Simulation summary

Hg1 Pd1 Sr2 (P2<sub>1</sub>/m, monoclinic) by r2SCAN+rVV10 → atomic volume 30 Å3/atom
ZnTiF6 (R-3) by r2SCAN+U+rVV10 → atomic volume 12 Å3/atom
ordered Ta<sub>0.25</sub>Nb<sub>0.75</sub>VO<sub>5</sub> (Pm, monoclinic), (1 0 1) facet by DFT (r2SCAN) → E<sub>surf</sub> 0.9 J/m2
Li4CaZn2 (R-3m) by DFT (r2SCAN) → ρ 2.41 g cm⁻³, signed distance to the hull of all other phases (positive above) 57 meV atom⁻¹, E<sub>coh</sub> per atom 1.70 eV per atom, density of states at the Fermi level 0.40 per eV per atom
B1 Mo4 Zr9 (P6<sub>3</sub>/mmc, hexagonal) by DFT (r2SCAN) → shear elastic modulus 48 GPa, elastic modulus 128 GPa
O6 Pd1 Sr1 Te1 (P312, trigonal) by hybrid DFT (HSE06) → ΔH<sub>f</sub> -1.4 eV per atom
InI7 (P-1) by r2SCAN+rVV10 → lowest Γ-point optical vibrational wavenumber 24 cm⁻¹, highest zone-centre phonon wavenumber with the longitudinal-optical (LO) correction 172 cm⁻¹
Cd2 Mg1 Te3 (Imm2, orthorhombic), temperature: 300, grain: 20, mass of: Mg, mass: 112.4 by Boltzmann equation in the hybrid HSE06, with Mg's mass set to 112.4 → average κ<sub>L</sub> at 300 K (HSE06 BTE, one element's mass modified) 6.48 W/m·K, lattice thermal conductivity along the most conductive direction at 300 K from the Boltzmann transport equation (HSE06, atomic mass of one element changed) 6.66 W/m·K, smallest eigenvalue of κ<sub>lat</sub> (HSE06, phonon BTE, T = 300 K, one element's mass altered) 6.32 W/m·K, κ<sub>ph</sub> along the most conductive direction divided by κ<sub>ph</sub> along the least conductive at 300 K (Peierls–Boltzmann equation, HSE06, one element's mass artificially changed) 1.05, directionally averaged lattice thermal conductivity of the isotopically pure crystal at 300 K from the Boltzmann transport equation using HSE06, with an altered atomic mass for one element 6.60 W/m·K, average fractional linewidth Γ/ω at T = 300 K from the HSE06 phonon BTE with a fictitious mass for one atomic species 1.79 %
K1 Sb1 Sn1 (P6<sub>3</sub>mc, hexagonal) by AMSET without the carriers' screening of phonons (r2SCAN's bands fitted to HSE06's, with spin-orbit coupling) → fraction of hole scattering due to polar phonons in the pure crystal at 600 K 93 %, AMSET p-type PF_best/PF_worst at 600 K and the optimal doping for the best axis 5.4, maximum p-type power factor along the best axis at 600 K from AMSET 26.0 μW/(cm K²), σ (p = 10¹⁹ cm⁻³, 600 K, AMSET) 89 S/cm, μ<sub>h</sub> (p = 10¹⁹ cm⁻³, 600 K, AMSET) 56 cm2/V·s
rock-salt ZrSe (Fm-3m) by r2SCAN+rVV10 → bulk modulus B 120 GPa
Cu1 In1 S5 Zn3 (C222<sub>1</sub>, orthorhombic), (1 0 1) facet by DFT (r2SCAN) → E<sub>surf</sub> 0.5 J/m2
Ge1 O8 Ti3 (C222, orthorhombic), (0 1 1) facet by DFT (r2SCAN) → E<sub>surf</sub> 1.0 J/m2
B6 Na1 (Pm-3m, cubic), wavelength: 1240, thickness: 10 by r2SCAN, from the optical spectrum → Drude plasma frequency 4.98 eV
AuCu3-type ThSn<sub>3</sub> (Pm-3m, cubic), (1 0 0) facet by r2SCAN+rVV10 → E<sub>surf</sub> 0.9 J/m2
N1 Sc2 Zn1 (Cmcm, orthorhombic) by r2SCAN, for the best-conducting or the mean polarisation (remark: above a zero of ε1 at 2.40 eV that is too damped to count) → lowest plasmon energy ħω_p (highest-conductivity or averaged polarization) 13.25 eV
InAl3N4 (Cm) by HSE06 with spin-orbit coupling where it matters, at 300 K → HSE06 hole DOS mass 3.30 m0
Co3 Ni8 (C2/m, monoclinic) by the RPA on the volume (on r2SCAN's orbitals) → V<sub>RPA</sub> 10.94 Å3/atom
Mg1 O5 V2 (Cmcm, orthorhombic) by HSE06, on the structure from r2SCAN+U → ε<sub>∞</sub> (HSE06) 3.40
Mg1 Pd2 Sn2 (P-3m1, trigonal), (01-12) facet by DFT (r2SCAN) → E<sub>surf</sub> 0.9 J/m2
rubidium pentafluoroaluminate (P4/mmm, tetragonal), (1 1 1) facet by r2SCAN+rVV10 → E<sub>surf</sub> 0.4 J/m2
MgTiIn2 (P4/mmm), (102) surface by r2SCAN+rVV10 → E<sub>surf</sub> 0.9 J/m2
ScVB4 (P6/mmm) by DFT (r2SCAN) → ρ 4.39 g cm⁻³, signed distance to the hull of all other phases (positive above) -32 meV atom⁻¹, E<sub>coh</sub> per atom 6.44 eV per atom, density of states at the Fermi level 0.21 per eV per atom
N3 Y4 (R-3m, rhombohedral) by r2SCAN+D4 → layer exfoliation energy 142.7 meV/Å^2, non-dispersion part of the exfoliation energy 131.30 meV/Å^2
Al1 Cr1 Mg1 S4 (Imma, orthorhombic) by r2SCAN+rVV10 → ΔH<sub>f</sub> -1.3 eV per atom